r²SCAN predicts that NbWIr$_2$ (No. 47) has a ρλ along the worst axis of 7.46 ×10⁻¹⁶ Ω m².
r²SCAN gives Sc$_2$RhPd$_5$ (No. 55) a ρλ along the worst axis of 15.3 ×10⁻¹⁶ Ω m².
r²SCAN gives Sc3S4 (Cmmm) a ρλ along the worst axis of 27.3 ×10⁻¹⁶ Ω m².
r²SCAN predicts that La$_5$MgCo$_2$ (No. 71) has a ρλ along the worst axis of 23.4 ×10⁻¹⁶ Ω m².